crystal, symmetry, functional, computed electronic band gap [eV]
SnGeSiO₆, No. 149, GGA-PBEsol, 2.15